DFT results

AuAgF6 (P-3) | r²SCAN | mass density 5.203 g/cm^3 | avg. NN distance rNN 2.012 angstrom | lattice constant a 5.683 angstrom | cell parameter along the c axis 14.34 angstrom
rhombohedral Y2IrCo3 (R-3m, no. 166) | r²SCAN | mass density 9.316 g/cm^3 | avg. NN distance rNN 2.673 angstrom | lattice constant a 4.969 angstrom | cell parameter along the c axis 13.68 angstrom | mean bond length between the Co site and its 6 nearest neighbours 2.554 angstrom